DFT results

| Crystal | Symmetry | Theory | ρ [g/cm^3] | Nearest-neighbor distance averaged over all atoms [Å] | Unit-cell parameter a [Å] | Lattice parameter c [Å] | Mean distance d_avg of the 8 nearest atoms from the Li site [Å] |
|---|---|---|---|---|---|---|---|
| tetragonal In4LiY5 | No. 123 | DFT-r2SCAN | 5.762 | 3.234 | 3.645 | 19.75 | 3.196 |